[Boltzmann equation in the hybrid HSE06, with Mo's mass set to 27] Mo2O3 (molybdenum oxide) (R-3c), temperature: 300, mass of: Mo, mass: 27.0 (remark: without scattering by electrons): κ_L along b at 300 K (BTE, HSE06, one element's mass modified) = 52.79 W/(m K), c-axis κ_L at 300 K (HSE06, phonon BTE, one element's mass modified) = 77.45 W/(m K)
[Boltzmann equation in the hybrid HSE06, with Y's mass set to 138.9] YMoO3 (yttrium molybdenum oxide) (Pnma), temperature: 300, mass of: Y, mass: 138.9 (remark: without scattering by spins): κ_L along b at 300 K (BTE, HSE06, one element's mass modified) = 2.36 W/(m K), c-axis κ_L at 300 K (HSE06, phonon BTE, one element's mass modified) = 1.96 W/(m K)